Calculated properties

Within DFT-HSE06, Lu on Hf's site next to W on Hf's site in monoclinic HfO2 (space group P21/c) (charge -1, spin 1, about C1 symmetry, nucleus: Hf with 7 O at 2.00 to 2.28 Å, 3.39 Å from the atom with the most spin) (remark: hardly checked against measurements for such a metal; the isotropic part lacks core polarization) is found to have a Hf-177 isotropic HFCC of 4.15 MHz and a ¹⁷⁷Hf dipolar HFC A_dip (A∥ = A_iso + 2A_dip) of 0.40 MHz.

Within r2SCAN ΔSCF on r2SCAN+rVV10 geometries, a Cl atom (bonded to Al; accepting 2 H bonds from O) of intact adsorbed AlEt2Cl on (101) face of alpha-cristobalite SiO₂ carrying 4.9 hydroxyls per square nanometre as single silanols (surface concentration Γ = 0.61 nm⁻²) (remark: not checked against measurements) is found to have a core-level Cl 2p3/2 binding-energy shift (relative to Cl bonded to Al in gaseous AlEt2Cl) of -0.66 eV, an initial-state part of the Cl 2p3/2 shift (relative to Cl bonded to Al in gaseous AlEt2Cl) of 0.09 eV and a final-state (screening) part of the Cl 2p3/2 shift (relative to Cl bonded to Al in gaseous AlEt2Cl) of -0.75 eV.

hydroxylated monoclinic ZrO₂(001) (7.5 bridging OH per nm²) with adsorbed NH₂ (molecular adsorbate, areal density 0.93 nm⁻²) was studied in r2SCAN+rVV10, where its net charge of the adsorbed species by Bader partitioning equals -0.05 e, its vacuum level shift upon adsorption equals -0.50 eV and its absolute Hirshfeld spin moment of the adsorbate equals 0.79 Bohr magnetons.

The band of the bend of SiH bonded to three Si (6 modes per cell) at the reacting site before the step Si-H* + Si(nPr)Cl3 → Si-Si(nPr)Cl2* + HCl on Si(100)-(2×1), with one H on each dimer atom (1.2 nm² cell) was studied in DFT-PBEsol (remark: not checked against measurements), where its IR band intensity per simulation cell (electric field along the surface normal) equals 0.4 km/mol.